Simulation summary

formula, symmetry, case, method, remark, result, experiment
MgCd4Zn3S8, Pm, "Hg substituting for Cd (site 3 of 4), 1 in 8", RS-DDH, -, calculated largest energy gap near the Fermi level 2.533 eV; calculated E_LUMO − E_HOMO 2.533 eV, -
orthorhombic Pd3Te2, "Ibam, orthorhombic", -, PBEsol, -, cell volume per atom 19.3 Å³/atom, -
SrAuAg, P-6m2, -, PBEsol, -, softest optical mode frequency at q = 0 (negative if unstable) 62.18 cm⁻¹, -
(010) orthorhombic InRh2Y2 surface, "Immm, orthorhombic", 11.6 Å thick film, WC, -, electron work function 3.38 eV, -
FeAuZn, P4/nmm, "(100) surface, 11.8 Å film", HSE06, -, magnetic moment per atom 1.00 μ_B/atom, -
rhombohedral stannic sulfide, "R-3m, rhombohedral", "substitutional silver impurity at the tin site (site 1 of 2), substituted fraction x = 1/12", MVS, "doubtful: the moment doesn't fit the electron count, so bands are partly filled on this k-mesh", total spin moment m_s of the cell 0.790 Bohr magnetons; highest spin moment of any atom 0.132 Bohr magnetons, -
tetragonal Ir4MgSr2Ge3, "P-4m2, tetragonal", "substitutional lithium impurity at the magnesium site, substituted fraction x = 1/4", r2SCAN+SOC, -, N(E) within ~0.4 eV of E_F 0.367 states/eV per atom, -
(100) tetragonal RhLaSiN surface, "P4/nmm, tetragonal", 7.9 Å thick film, HSE06, -, N(E) within ~0.2 eV of E_F 0.245 states/eV per atom, -
Co2Pt2Ni3, R-3m, "(11-20) surface, 5.2 Å film", r2SCAN, -, magnetic moment per atom 1.04 μ_B/atom, -
orthorhombic copper germanium sulphide, "Imm2, orthorhombic", "substitutional nitrogen impurity at the sulfur site (next to 3 Cu and 1 Ge), substituted fraction x = 1/15", r2SCAN+SOC, -, N(E) within ~0.4 eV of E_F 0.195 states/eV per atom, -
cubic InZnLaMg, "F-43m, cubic", -, MACE-MPA-0 (machine-learned potential), -, polycrystalline longitudinal sound velocity 3.503 km/s; polycrystalline shear wave velocity 1.836 km/s; θ_D^el 210.9 K, -
orthorhombic hafnium(IV) oxide, "Pbcn, orthorhombic", -, HSE06, -, calculated largest energy gap near the Fermi level 6.401 eV; calculated E_LUMO − E_HOMO 6.401 eV, HfO2 (phase not stated): band gap = 5.5 eV (approximate)
stannite HgCu2GeS4, "I-42m, tetragonal", -, HSE12, -, calculated band gap 1.45 eV, "HgCu2GeS4 (high-temperature orthorhombic, Pmn21): band gap = 1.6 eV"
hexagonal Pd3Y3Si2Ge, "P-62m, hexagonal", -, LDA, -, N(E) within ~0.4 eV of E_F 0.546 states/eV per atom, -
Hf4SiN2, Cmcm, "In substituting for Si, 1 in 4", MACE-MPA-0 (machine-learned potential), -, ΔE_sub 2.09 eV, -
tetragonal IrHf4As, "P4/mcc, tetragonal", -, r2SCAN, -, lattice parameter along the a axis 6.477 Å; length of lattice vector c 5.572 Å, -
Cu2HfP2, P-3m1, "(0001) surface, 12.1 Å film", HSE06, -, N(E) within ~0.2 eV of E_F 0.108 states/eV per atom, -
(001) orthorhombic AlSiP3 surface, "Pnma, orthorhombic", 9.1 Å thick film, WC, -, conduction band minimum below the vacuum level 4.79 eV, -
orthorhombic FePdCo3, "Cmcm, orthorhombic", -, r2SCAN, -, magnetic moment per atom 1.69 μ_B/atom, -
YSc2N3, Pmmn, "(100) surface, 4.9 Å film", HISS, -, calculated smallest direct gap 0.660 eV, -
CuBC4N4, P-43m, -, HSE06, -, calculated largest energy gap near the Fermi level 4.827 eV; calculated E_LUMO − E_HOMO 4.827 eV, -
(11-20) hexagonal GaZnTi surface, "P-6m2, hexagonal", 12.5 Å thick film, HSEsol, -, calculated band gap 0.00 eV, -
Rb2MgClBr3, Immm, "(100) surface, 12.5 Å film", r2SCAN+D3(BJ), -, ionization potential (IP) 5.85 eV, -
(100) tetragonal NbTi4N4 surface, "I4/m, tetragonal", 13.3 Å thick film, PBEsol, -, electron work function 3.00 eV, -